First-principles data

SrPtH2 (R-3m) | DSH | calculated band gap 2.15 eV
γ-CuI (F-43m) | DFT-LDA | calculated band gap 1.17 eV [measured: band gap 3.0 eV]
Cu2MgSiSe2Te2 (Fmm2) | GW (G0W0 from HSE06) | calculated band gap 1.60 eV
wurtzite AlN (P63mc), -0.8% biaxial strain in the (11-20) plane | rMS-RPBEl | calculated band gap 4.44 eV [measured: unstrained AlN (adamantine, P63mc): band gap 6.2 eV (300 K)]
CaLuS2 (P4/mmm) | WC | calculated band gap 0.00 eV
HfF4 (Fdd2) | DFT (PBEsol) | calculated band gap 6.84 eV
CoRh (Amm2), on the lattice of FeCo | r2SCAN meta-GGA (remark: doubtful: it relaxed to a cell whose proportions differ from the given one's by over 8%) | calculated band gap 0.00 eV
chalcopyrite ZnSnP2, uniaxial strain ε = +3% along [110] | HISS+SOC | calculated band gap 1.89 eV [measured: unstrained ZnSnP2 (chalcopyrite, I-42d): band gap 1.66 eV (at Γ)]
Ba2GeTe2F2 (P-4m2) | HSE06 hybrid DFT | calculated band gap 1.16 eV
YSbO3 (R3m), at p = 1.5 GPa | DFT-LDA | calculated band gap 3.29 eV
RbBaAs (P4/nmm) | DD-r2SCANH | calculated band gap 1.73 eV
LaYAgZn (P4mm) | HSE06 hybrid DFT | calculated band gap 0.00 eV
CdGeAs2 (C2) | HSE06 hybrid DFT | calculated band gap 0.00 eV [measured: CdGeAs2 (I-42d): band gap 0.53 eV]
Ga3Sb2 (P-3m1) | rev-vdW-DF2 | calculated band gap 0.00 eV
PdPt3Zn4 (P4/mmm) | r2SCAN meta-GGA | calculated band gap 0.00 eV
VCu2 (Cmcm) | DFT-LDA | calculated band gap 0.00 eV
MnP-type VS, biaxial ε∥ = -1%, (001) plane | HSE06 hybrid DFT | calculated band gap 0.00 eV
CoSbS (P213) | HSE06 hybrid DFT | calculated band gap 1.40 eV [measured: CoSbS (phase not stated): band gap 0.69 eV (from high-temperature resistivity, resistivity Arrhenius fit)]
MgCdSSe (P3m1), at p = 4 GPa | DFT (PBEsol) | calculated band gap 1.52 eV
KAu (Fm-3m) | DFT (PBEsol) | calculated band gap 2.17 eV
Ba2CaSiO (C2/m) | DFT (PBEsol) | calculated band gap 0.00 eV
ScSeF (Pnma), using the YSeF cell parameters | DFT (PBEsol) | calculated band gap 1.59 eV
Nb2MoW (Ama2) | vdW-DF3-opt1 | calculated band gap 0.00 eV
BaInSi2Ge (Imm2), using the BaInGa2Ge cell parameters | HSE06 hybrid DFT | calculated band gap 0.00 eV